Formula; Symmetry; System; Theory; Mean atomic volume [Å^3/atom]
PbSnSSe; No. 10; uniaxial strain ∥ [100]: -0.5%; PET-OMat-S (machine-learned potential); 27.5
Al₂Ga₃N₄P; No. 44; -; HSE06; 12.5
Ta₃Ag₂Au; No. 12; -; PET-OMat-S (machine-learned potential); 17.6
ZrMoTi₂Si₄; No. 6; -; r2SCAN+SOC; 15.3